Computed values

r²SCAN run on Bi4ThY3 (201) surface [Cmmm, No. 65] finished: vacuum work function = 3.52 eV
r²SCAN run on GeMn3Sn2 (0001) surface [P6/mmm, No. 191] finished: specific surface energy = 0.95 J/m²
r²SCAN run on C49 titanium disilicide [Cmcm, No. 63] finished: shear modulus = 115 GPa, Young's modulus E = 270 GPa [lab value: TiSi2 (C49, Cmcm): Young's modulus 142 GPa (film, wafer curvature); TiSi2 (Fddd): shear modulus 115 GPa]
Boltzmann equation in r2SCAN+rVV10, with Ge's mass set to 31 run on Ge2P4Sr3 [P2_1/c, No. 14], temperature: 300, mass of: Ge, mass: 31.0 finished: Tr(κ_ph)/3 at room temperature from the phonon Boltzmann equation at the r2SCAN level, with one atomic species assigned a different mass = 4.45 W/m·K, largest eigenvalue of κ_lat (r2SCAN, phonon BTE, T = 300 K, one element's mass altered) = 4.93 W/m·K, r2SCAN BTE phonon thermal conductivity κ_ph in the direction of poorest heat conduction at room temperature, with one element assigned a different mass = 3.97 W/m·K, ratio of κ_ph along the most conductive direction to that along the least conductive at room temperature with one element assigned a different mass (Boltzmann transport, r²SCAN meta-GGA) = 1.24, direction-averaged κ_L at room temperature without isotope scattering (r2SCAN phonon BTE, modified atomic mass for one element) = 4.48 W/m·K, mean phonon Γ/ω at room temperature (r2SCAN BTE, atomic mass of one species altered) = 1.08 %
r2SCAN with the coupling to phonons run on Cu5GeZn2 [Pm, No. 6] finished: γ (r2SCAN) = 6.39 mJ/(mol K²)
r2SCAN+rVV10 run on LiNSr [P4_2/mmc, No. 131] finished: volume = 17.9 Å³/atom
HSE06 run on FSbSrZn [P4/nmm, No. 129] finished: calculated bandgap energy = 0.56 eV
r²SCAN run on LiSiB [F-43m] finished: calculated bandgap energy = 0.34 eV
r²SCAN run on hexagonal GaO3Y [P6_3cm, No. 185] finished: largest principal value of the r2SCAN BTE lattice thermal conductivity tensor at room temperature = 14.89 W/m·K, r2SCAN isotope effect P = (κ_pure − κ_nat)/κ_nat on the lattice thermal conductivity at room temperature = 0.2 %
r²SCAN run on Ba2LuO4 [I4/mmm, No. 139] finished: bulk modulus B_0 = 97 GPa
HSE06 run on BiCuS [Pnma, No. 62] finished: calculated direct band gap = 0.41 eV
r²SCAN run on CuLaRh [Imma, No. 74] finished: crystal density = 9.23 g/cm^3, formation energy ΔE_cp relative to the most competing phases = 60 meV atom⁻¹, E_coh = 4.92 eV/atom, density of states at the Fermi level = 0.40 per eV per atom